DFT-HSE06 gives a Ta dopant on a Ga site in ZB AsGa (charge 0, spin 1, about Td symmetry, nucleus: As with 3 Ga at 2.46 Å and 1 Ta at 2.52 Å, 2.52 Å from the atom with the most spin, mean of 4 alike) (remark: the isotropic part lacks core polarization; in a test radical the isotropic part was over 25% off the all-electron value) a ⁷⁵As isotropic hyperfine coupling constant a_iso of -48.7 MHz and a ⁷⁵As dipolar hyperfine coupling A_dip (A∥ = A_iso + 2A_dip) of -2.75 MHz.